Computed values

r2SCAN run on full-Heusler Co2CrAl(110) slab finished: molecular NH3 adsorption energy (DFT, r2SCAN) = -1.17 eV
r2SCAN run on CaYNi2Ge2(0001) slab (P-3m1, No. 164) finished: molecular NH3 adsorption energy (DFT, r2SCAN) = -0.72 eV
r2SCAN run on BaCaBi3(110) slab (Pnna, No. 52) finished: molecular NH3 adsorption energy (DFT, r2SCAN) = -0.86 eV
r2SCAN run on Sc3S4(100) slab (I4/mmm, No. 139) finished: molecular NH3 adsorption energy (DFT, r2SCAN) = -1.05 eV